Computed values

wurtzite AlN [P63mc], Li on Al's site next to interstitial H, charge +1, spin 1, about Cs symmetry, nucleus: Al with 4 N at 1.86 to 1.94 Å and 1 Li at 2.54 Å, 1.94 Å from the atom with the most spin, mean of 2 alike
functional: DD-PBE0 on HSE06 geometries
remark: the ground state is unsure; the isotropic part lacks core polarization
isotropic ²⁷Al hyperfine coupling a: -11.9 MHz
axial ²⁷Al hyperfine coupling b (A∥ = a + 2b): 0.96 MHz

α-Al2O3 [No. 167], Rh_i center, charge +1, spin 1, about S6 symmetry, nucleus: Al with 6 O at 1.82 to 2.09 Å and 1 Rh at 2.24 Å, 2.24 Å from the atom with the most spin, mean of 2 alike
functional: r2SCAN on HSE06 geometries
remark: the isotropic part lacks core polarization
isotropic ²⁷Al hyperfine coupling a: -14.9 MHz
axial ²⁷Al hyperfine coupling b (A∥ = a + 2b): 0.71 MHz